Compound, Space group, System, Theory, Remark, Result
Ba₈Pd₃P, "R3̄m, #166", "neutral antisite P on the Pd sublattice, supercell size: 24 atoms", v2-sregTM, -, DOS near E_F (about ±0.4 eV) 0.835 states/eV per atom
(001)-oriented Y₃Ge₂Si₂ surface, "C2/m, #12", 20.0-Å-thick slab, r2SCAN meta-GGA, -, DOS near E_F (about ±0.2 eV) 0.418 states/eV per atom
(100)-oriented Y₃Pd₂ surface, "P4/mbm, #127", 15.4-Å-thick slab, HSE06 hybrid DFT, doubtful: it includes the strain energy of another functional's geometry, surface formation energy 1.19 J m⁻²
(101̄0)-oriented Ga₅AlN₃As₃ surface, "P31m, #157", 5.3-Å-thick slab, PET-MAD-S 1.6 (machine-learned potential), -, surface formation energy 0.33 J m⁻²